Simulation summary

- MnVO3 in P-1: r2SCAN+U saturation magnetization 0.00 T
- CoVO₃ in #2: r2SCAN meta-GGA saturation magnetization 0.00 T